Calculated properties

- Pt₆ZnGa₈Ge₃ [#115]: r²SCAN planar-surface αs 27 %, negative of the ratio of the real to the imaginary part of the permittivity at 633 nm 1.35, optical reflectance for 633 nm light 74 %, luminous transmittance in daylight (10 nm film) 41 %, difference in reflectivity between polarization directions at a wavelength of 633 nm 3 points, second-highest principal plasma energy divided by the highest 1
- Ni2GaAl2Ge [P-4m2]: r²SCAN planar-surface αs 30 %, negative of the ratio of the real to the imaginary part of the permittivity at 633 nm 0.58, optical reflectance for 633 nm light 48 %, luminous transmittance in daylight (10 nm film) 48 %